First-principles data

AuBiO2 [C2/c, No. 15] / DFT-r2SCAN / formation enthalpy: -0.8 eV atom⁻¹